Calculated properties

MgB9N [R-3m], Mn on B's site / the study of a defect (r2SCAN, along one configuration coordinate) / width of the defect's emission band at half its height, at 300 K 0.39 eV / defect's Huang-Rhys factor 4.4